{"formula": "PtIrTaTiGe2", "sg": "Pmm2, orthorhombic", "case": "temperature: 300", "xc": "Boltzmann equation in r2SCAN", "lattice thermal conductivity (κxx + κyy + κzz)/3 at room temperature in r2SCAN [W/m·K]": 22.8, "smallest eigenvalue of the κL tensor at room temperature (r2SCAN-BTE) [W/m·K]": 20.08, "κph anisotropy ratio (max/min, 300 K, r2SCAN-BTE)": 1.21, "mean fractional phonon linewidth at room temperature from r²SCAN Boltzmann transport calculations [%]": 0.30, "relative coherence contribution to the lattice thermal conductivity at room temperature (BTE, r2SCAN) [%]": 0.26}
{"formula": "HfSc2O5", "sg": "C2/c, monoclinic", "case": "temperature: 300", "xc": "Boltzmann equation in r2SCAN", "lattice thermal conductivity (κxx + κyy + κzz)/3 at room temperature in r2SCAN [W/m·K]": 8, "smallest eigenvalue of the κL tensor at room temperature (r2SCAN-BTE) [W/m·K]": 7.06, "κph anisotropy ratio (max/min, 300 K, r2SCAN-BTE)": 1.35, "mean fractional phonon linewidth at room temperature from r²SCAN Boltzmann transport calculations [%]": 1.75, "relative coherence contribution to the lattice thermal conductivity at room temperature (BTE, r2SCAN) [%]": 5.83}
{"formula": "Pt2ZnO5", "sg": "Pnma, orthorhombic", "case": "temperature: 300", "xc": "Boltzmann equation in r2SCAN", "lattice thermal conductivity (κxx + κyy + κzz)/3 at room temperature in r2SCAN [W/m·K]": 25.8, "smallest eigenvalue of the κL tensor at room temperature (r2SCAN-BTE) [W/m·K]": 3.93, "κph anisotropy ratio (max/min, 300 K, r2SCAN-BTE)": 15.05, "mean fractional phonon linewidth at room temperature from r²SCAN Boltzmann transport calculations [%]": 0.59, "relative coherence contribution to the lattice thermal conductivity at room temperature (BTE, r2SCAN) [%]": 1.24}
{"formula": "MgSi8C8", "sg": "R-3m, rhombohedral", "case": "temperature: 300", "xc": "Boltzmann equation in r2SCAN", "lattice thermal conductivity (κxx + κyy + κzz)/3 at room temperature in r2SCAN [W/m·K]": 107.62, "smallest eigenvalue of the κL tensor at room temperature (r2SCAN-BTE) [W/m·K]": 48.35, "κph anisotropy ratio (max/min, 300 K, r2SCAN-BTE)": 2.84, "mean relative phonon linewidth at room temperature (r2SCAN) [%]": 0.2, "relative coherence contribution to the lattice thermal conductivity at room temperature (BTE, r2SCAN) [%]": 0.00}
{"formula": "SnPdTh", "sg": "F-43m, cubic", "case": "temperature: 300", "xc": "Boltzmann equation in r2SCAN", "lattice thermal conductivity (κxx + κyy + κzz)/3 at room temperature in r2SCAN [W/m·K]": 4.82, "smallest eigenvalue of the κL tensor at room temperature (r2SCAN-BTE) [W/m·K]": 4.82, "κph anisotropy ratio (max/min, 300 K, r2SCAN-BTE)": 1.00, "mean fractional phonon linewidth at room temperature from r²SCAN Boltzmann transport calculations [%]": 1.20, "relative coherence contribution to the lattice thermal conductivity at room temperature (BTE, r2SCAN) [%]": 1.00}
{"formula": "orthorhombic zinc germanium nitride", "case": "temperature: 300", "xc": "Boltzmann equation in r2SCAN", "lattice thermal conductivity (κxx + κyy + κzz)/3 at room temperature in r2SCAN [W/m·K]": 63.9, "smallest eigenvalue of the κL tensor at room temperature (r2SCAN-BTE) [W/m·K]": 61.83, "κph anisotropy ratio (max/min, 300 K, r2SCAN-BTE)": 1.08, "mean fractional phonon linewidth at room temperature from r²SCAN Boltzmann transport calculations [%]": 0.72, "relative coherence contribution to the lattice thermal conductivity at room temperature (BTE, r2SCAN) [%]": 0.32}
{"formula": "zinc-blende beryllia", "case": "temperature: 300", "xc": "Boltzmann equation in r2SCAN", "lattice thermal conductivity (κxx + κyy + κzz)/3 at room temperature in r2SCAN [W/m·K]": 459.1, "smallest eigenvalue of the κL tensor at room temperature (r2SCAN-BTE) [W/m·K]": 459.08, "κph anisotropy ratio (max/min, 300 K, r2SCAN-BTE)": 1.00, "mean fractional phonon linewidth at room temperature from r²SCAN Boltzmann transport calculations [%]": 0.16, "relative coherence contribution to the lattice thermal conductivity at room temperature (BTE, r2SCAN) [%]": 0.24, "measured": "BeO (wurtzite, P63mc): thermal conductivity = 250 W/(m K) (ceramic)"}
{"formula": "Be4SeO7", "sg": "P63mc", "case": "temperature: 300", "xc": "Boltzmann equation in r2SCAN", "lattice thermal conductivity (κxx + κyy + κzz)/3 at room temperature in r2SCAN [W/m·K]": 49.2, "smallest eigenvalue of the κL tensor at room temperature (r2SCAN-BTE) [W/m·K]": 43.85, "κph anisotropy ratio (max/min, 300 K, r2SCAN-BTE)": 1.18, "mean fractional phonon linewidth at room temperature from r²SCAN Boltzmann transport calculations [%]": 0.43, "relative coherence contribution to the lattice thermal conductivity at room temperature (BTE, r2SCAN) [%]": 0.80}